Calculated properties

clean Cu(111), ordered monolayer of the phosphonic acid C10H6F17O3P (R-PO(OH)2 → RPO3* + H2, R = 1H,1H,2H,2H-perfluorodecyl); BEEF-vdW on rev-vdW-DF2 geometries (remark: this kind of calculation missed its lab check); surface density that minimises the energy per adsorbed molecule (2.6, 3.04 and 3.64 compared) 3.64 molecules/nm²
bare (100)-oriented TiN surface, ordered monolayer of the phosphonic acid C10H6F17O3P (R-PO(OH)2 → RPO3H* + ½ H2, R = 1H,1H,2H,2H-perfluorodecyl); optB88-vdW on rev-vdW-DF2 geometries (remark: this kind of calculation missed its lab check); surface density that minimises the energy per adsorbed molecule (2.8, 3.2 and 3.74 compared) 3.20 molecules/nm²
TiO2 (anatase, (101) surface, no adsorbates), ordered monolayer of the phosphonic acid C2H7O3P (R-PO(OH)2 → RPO3H* + H*, R = ethyl, H* on a surface anion); optB88-vdW on rev-vdW-DF2 geometries (remark: this kind of calculation missed its lab check; at one density or more, protons moved, so the layer isn't quite the equation's product); surface density that minimises the energy per adsorbed molecule (2.58, 3.45 and 5.17 compared) 2.58 molecules/nm²
hydroxylated α-Al2O3(0001) (15.3 bridging OH/nm²), ordered monolayer of the aminosilane C6H17NSi (O-H* + R-SiMe2(NMe2) → O-SiMe2R* + HNMe2, R = ethyl); rev-vdW-DF2 (remark: this kind of calculation missed its lab check); surface density that minimises the energy per adsorbed molecule (2.04, 2.56 and 3.41 compared) 2.56 molecules/nm²